Calculated properties

Compound & Symmetry & Case & Theory & Result \\
\hline
CuHgZnGaTe4 & #82 & temperature: 900, bands: hse06, carriers: holes, doping: 19 & r²SCAN's bands fitted to HSE06's (with spin-orbit coupling) & energy gap Eg of the band structure used, at the HSE06+SOC level 0.74 eV \\
Sc2TcCu & #51 & - & r2SCAN & K0 105 GPa \\